Simulation summary

When Sc2PdSb3 [P-4m2] (+0.75% biaxial strain in the (001) plane) is calculated with HSEsol, the DOS within ~0.2 eV of E$_F$ is 0.439 states/eV per atom. We ran DFT-r2SCAN on TaLu$_2$N$_3$O [Immm, no. 71] and found that its volume per atom is 13.2 Å3/atom. When WZnCd$_2$O$_6$ [P2$_1$/c, no. 14] (+4.5% shear, axes [001] and [010]) is calculated with DFT-r2SCAN, the theoretical minimum direct band gap is 2.807 eV. When RhFeZr$_2$ [P4/mmm, no. 123] is calculated with mBEEF, the DOS within ~0.2 eV of E$_F$ is 0.586 states/eV per atom, the ⟨v$_F$⟩ is 4.322 10⁵ m/s, the spin polarisation in the vicinity of the Fermi level is 34.33 % and the highest spin moment of any atom is 1.715 μ_B. We ran DFT-HSE06 on NiCO5 [P1] (spins parallel) and found that its total magnetic moment per atom is 0.29 Bohr magnetons per atom. We ran SCAN0 on Gd$_2$CN$_2$O$_2$ [P-3m1, no. 164] and found that its highest spin moment of any atom is 6.868 μ_B. We ran DFT-HSE06 on dicopper tin trisulfide (Cu$_2$SnS$_3$) [Immm, no. 71] and found that its theoretical band gap is 0.00 eV. We ran OFR2 on langasite-type Sr$_3$Fe$_3$Si$_2$NbO$_{14}$ (moments aligned ↑↑↓) and found that its total energy with respect to the ferromagnetically initialised state is -54.77 meV per Fe atom.